(100) monoclinic In4AlP2Sb3 surface (#5), t_film = 4.9 Å | r2SCAN | CBM depth below vacuum: 4.56 eV